Task: estimate the Ziman's formula (on r²SCAN's electron-phonon coupling, with PBEsol's spin-orbit correction) result for AcInBiSb [P21/m] (spin-orbit: if heavy).
Answer: temperature coefficient of the phonon-limited resistivity at 300 K (r2SCAN, with any spin-orbit correction) 0.340 % per K

Task: estimate the Ziman's formula (on r²SCAN's electron-phonon coupling, with PBEsol's spin-orbit correction) result for Hf2AlC MAX phase.
Answer: temperature coefficient of the phonon-limited resistivity at 300 K (r2SCAN, with any spin-orbit correction) 0.388 % per K

Q: What does Ziman's formula (on r²SCAN's electron-phonon coupling, with PBEsol's spin-orbit correction) give for SrZrSb [P4/nmm] (spin-orbit: if heavy)?
A: The temperature coefficient of the phonon-limited resistivity at 300 K (r2SCAN, with any spin-orbit correction) is 0.355 % per K.

Task: estimate the Ziman's formula (on r²SCAN's electron-phonon coupling, with PBEsol's spin-orbit correction) result for Y4NiAu3 [Pmm2, #25].
Answer: temperature coefficient of the phonon-limited resistivity at 300 K (r2SCAN, with any spin-orbit correction) 0.348 % per K

Q: What does Ziman's formula (on r²SCAN's electron-phonon coupling, with PBEsol's spin-orbit correction) give for Heusler LiNi2Sn (spin-orbit: if heavy)?
A: The temperature coefficient of the phonon-limited resistivity at 300 K (r2SCAN, with any spin-orbit correction) is 0.352 % per K.

Task: estimate the Ziman's formula (on r²SCAN's electron-phonon coupling, with PBEsol's spin-orbit correction) result for Hf3InN [Cmcm, #63] (spin-orbit: if heavy).
Answer: temperature coefficient of the phonon-limited resistivity at 300 K (r2SCAN, with any spin-orbit correction) 0.370 % per K

Task: estimate the Ziman's formula (on r²SCAN's electron-phonon coupling, with PBEsol's spin-orbit correction) result for CaPt2AuO6 [Cmmm, #65].
Answer: temperature coefficient of the phonon-limited resistivity at 300 K (r2SCAN, with any spin-orbit correction) 0.403 % per K

Q: What does Ziman's formula (on r²SCAN's electron-phonon coupling, with PBEsol's spin-orbit correction) give for ScPd2Au [P4/mmm, #123] (spin-orbit: if heavy)?
A: The temperature coefficient of the phonon-limited resistivity at 300 K (r2SCAN, with any spin-orbit correction) is 0.354 % per K.

Q: What does Ziman's formula (on r²SCAN's electron-phonon coupling, with PBEsol's spin-orbit correction) give for La2BiTe3 [P-4m2] (spin-orbit: if heavy)?
A: The temperature coefficient of the phonon-limited resistivity at 300 K (r2SCAN, with any spin-orbit correction) is 0.342 % per K.

Q: What does Ziman's formula (on r²SCAN's electron-phonon coupling, with PBEsol's spin-orbit correction) give for Hf2MoTe2 [I4/mmm, #139] (spin-orbit: if heavy)?
A: The temperature coefficient of the phonon-limited resistivity at 300 K (r2SCAN, with any spin-orbit correction) is 0.348 % per K.

Task: estimate the Ziman's formula (on r²SCAN's electron-phonon coupling, with PBEsol's spin-orbit correction) result for In2Te [P-3m1, #164] (spin-orbit: if heavy).
Answer: temperature coefficient of the phonon-limited resistivity at 300 K (r2SCAN, with any spin-orbit correction) 0.339 % per K

Q: What does Ziman's formula (on r²SCAN's electron-phonon coupling, with PBEsol's spin-orbit correction) give for In3SbSe2 [I4/mmm]?
A: The temperature coefficient of the phonon-limited resistivity at 300 K (r2SCAN, with any spin-orbit correction) is 0.343 % per K.

Task: estimate the Ziman's formula (on r²SCAN's electron-phonon coupling, with PBEsol's spin-orbit correction) result for LiHf3N4 [Pm-3m, #221] (spin-orbit: if heavy).
Answer: temperature coefficient of the phonon-limited resistivity at 300 K (r2SCAN, with any spin-orbit correction) 0.464 % per K

Q: What does Ziman's formula (on r²SCAN's electron-phonon coupling, with PBEsol's spin-orbit correction) give for HfTi2B6 [R-3m, #166] (spin-orbit: if heavy)?
A: The temperature coefficient of the phonon-limited resistivity at 300 K (r2SCAN, with any spin-orbit correction) is 0.523 % per K.

Task: estimate the Ziman's formula (on r²SCAN's electron-phonon coupling, with PBEsol's spin-orbit correction) result for OsB [P-6m2] (spin-orbit: if heavy).
Answer: temperature coefficient of the phonon-limited resistivity at 300 K (r2SCAN, with any spin-orbit correction) 0.419 % per K

Task: estimate the Ziman's formula (on r²SCAN's electron-phonon coupling, with PBEsol's spin-orbit correction) result for Pt3TeSe2 [P-3m1, #164] (spin-orbit: if heavy).
Answer: temperature coefficient of the phonon-limited resistivity at 300 K (r2SCAN, with any spin-orbit correction) 0.351 % per K

Task: estimate the Ziman's formula (on r²SCAN's electron-phonon coupling, with PBEsol's spin-orbit correction) result for Sc3SbTe2 [Cmcm, #63] (spin-orbit: if heavy).
Answer: temperature coefficient of the phonon-limited resistivity at 300 K (r2SCAN, with any spin-orbit correction) 0.368 % per K

Q: What does Ziman's formula (on r²SCAN's electron-phonon coupling, with PBEsol's spin-orbit correction) give for Cs3In6Sb2As4 [Immm, #71] (spin-orbit: if heavy)?
A: The temperature coefficient of the phonon-limited resistivity at 300 K (r2SCAN, with any spin-orbit correction) is 0.341 % per K.

Task: estimate the Ziman's formula (on r²SCAN's electron-phonon coupling, with PBEsol's spin-orbit correction) result for TaWMo2 [Fm-3m, #225] (spin-orbit: if heavy).
Answer: temperature coefficient of the phonon-limited resistivity at 300 K (r2SCAN, with any spin-orbit correction) 0.379 % per K

Q: What does Ziman's formula (on r²SCAN's electron-phonon coupling, with PBEsol's spin-orbit correction) give for WRu7 [P-6m2, #187]?
A: The temperature coefficient of the phonon-limited resistivity at 300 K (r2SCAN, with any spin-orbit correction) is 0.380 % per K.

Q: What does Ziman's formula (on r²SCAN's electron-phonon coupling, with PBEsol's spin-orbit correction) give for LuScAl6 [Fm-3m, #225] (spin-orbit: if heavy)?
A: The temperature coefficient of the phonon-limited resistivity at 300 K (r2SCAN, with any spin-orbit correction) is 0.400 % per K.

Q: What does Ziman's formula (on r²SCAN's electron-phonon coupling, with PBEsol's spin-orbit correction) give for Mg2AuIn [P4/mmm, #123] (spin-orbit: if heavy)?
A: The temperature coefficient of the phonon-limited resistivity at 300 K (r2SCAN, with any spin-orbit correction) is 0.345 % per K.

Task: estimate the Ziman's formula (on r²SCAN's electron-phonon coupling, with PBEsol's spin-orbit correction) result for HfZrSi [Fmmm, #69] (spin-orbit: if heavy).
Answer: temperature coefficient of the phonon-limited resistivity at 300 K (r2SCAN, with any spin-orbit correction) 0.374 % per K

Q: What does Ziman's formula (on r²SCAN's electron-phonon coupling, with PBEsol's spin-orbit correction) give for V2WRe [P4_2/mmc, #131]?
A: The temperature coefficient of the phonon-limited resistivity at 300 K (r2SCAN, with any spin-orbit correction) is 0.385 % per K.